First-principles data

* Pd₁₂MnHf₃ [P4/mmm, No. 123]: DFT-PBEsol magnetization M 0.27 Bohr magnetons per atom
* ZnNi₆Ge [P6̄m2, No. 187]: DFT-PBEsol magnetization M 0.13 Bohr magnetons per atom
* MgNi5Sn [P4/mmm], on the lattice of MgPd5Sn: DFT-r2SCAN magnetization M 0.22 Bohr magnetons per atom
* AlMo₂Co₃ [P4/mmm, No. 123], at the lattice parameters of Ti₃Mo₂Al: WC magnetization M 0.85 Bohr magnetons per atom
* Sc2MnTiO6 [R3]: BEEF-vdW magnetization M 0.50 Bohr magnetons per atom
* NiCoRhV [Pmmm, No. 47]: MS-PBEl (remark: doubtful) magnetization M 0.21 Bohr magnetons per atom
* Heusler-type Mn₃Si, +0.5% (001) biaxial strain: DFT-r2SCAN magnetization M 1.77 Bohr magnetons per atom
* CrS [P6₃/mmc, No. 194]: DFT (LDA) (remark: not the ground state; doubtful: it relaxed to a cell whose proportions differ from the given one's by over 8%) magnetization M 0.00 Bohr magnetons per atom
* Hf2VS5Te [P3m1]: DFT (LDA) magnetization M 0.12 Bohr magnetons per atom
* Sn₄Fe₃ [C2/m, No. 12]: DFT-r2SCAN magnetization M 0.00 Bohr magnetons per atom
* CrTiHf₂N₄ [Pmm2, No. 25], +0.8% (100) biaxial strain: DFT-r2SCAN magnetization M 0.29 Bohr magnetons per atom
* Co₇Pt₃Fe₂ [C2/m, No. 12]: SOGGA magnetization M 1.58 Bohr magnetons per atom
* FeSc2Si2 [P4/mbm], on the lattice of FeTi2Si2: DFT-PBEsol magnetization M 0.11 Bohr magnetons per atom
* Cu₂Mn [P2₁/m, No. 11]: DFT-PBEsol magnetization M 0.00 Bohr magnetons per atom
* B2 PuSe: DFT (LDA) magnetization M 2.84 Bohr magnetons per atom
* orthorhombic CuSrO₂, +2% axial strain along [010] at fixed cross-section: DFT-HSE06 magnetization M 0.25 Bohr magnetons per atom
* PdCo₂GeSi₂ [P4/mmm, No. 123]: PBEsol+SOC magnetization M 0.16 Bohr magnetons per atom
* Pt7Ni [Fm-3m], -1% uniaxial strain along [111]: DFT-HSE06 magnetization M 0.49 Bohr magnetons per atom
* Fe2Pd9Bi [I4/mmm], at 7.5 GPa: DFT-r2SCAN (remark: not the ground state) magnetization M 0.76 Bohr magnetons per atom
* WCo [Pm3̄m, No. 221], at the lattice parameters of CoFe: DFT-HSE06 magnetization M 1.11 Bohr magnetons per atom
* Ni₇Sb [Fm3̄m, No. 225]: DFT-r2SCAN magnetization M 0.40 Bohr magnetons per atom
* Cu₂Ni₉Fe [P4/mmm, No. 123], uniaxial [001] strain of -1.2%: mTASK magnetization M 0.78 Bohr magnetons per atom
* Ag₂Au₃Co₃ [Pm, No. 6], at the lattice parameters of Co₃Au₃In₂: DFT-HSE06 magnetization M 0.00 Bohr magnetons per atom
* Mo₃TiS₂Se₄Te₂ [P3m1, No. 156]: DFT-PBEsol (remark: doubtful: the smearing may have much effect on the result) magnetization M 0.00 Bohr magnetons per atom
* Co6Sn5Al [Cmmm]: r2SCAN+rVV10 magnetization M 0.45 Bohr magnetons per atom
* Co₄SrBaO₈ [P3̄, No. 147]: OFR2 magnetization M 0.00 Bohr magnetons per atom
* Co₂SrO₃ [Cmmm, No. 65], strained +1.12% in shear between [001] and [010]: DFT-r2SCAN (remark: doubtful) magnetization M 0.45 Bohr magnetons per atom
* Au₇Mn₅ [C2/m, No. 12]: TM magnetization M 1.75 Bohr magnetons per atom
* NiUSr₂O₆ [Fm3̄m, No. 225]: TASK magnetization M 0.20 Bohr magnetons per atom
* VCu7 [Fm-3m]: r2SCAN+rVV10 magnetization M 0.38 Bohr magnetons per atom
* CuPt₆Cr [Fm3̄m, No. 225], external pressure of 2 GPa: DFT (LDA) magnetization M 0.27 Bohr magnetons per atom
* Li2CrI4 [C2/m]: DFT-PBEsol magnetization M 0.00 Bohr magnetons per atom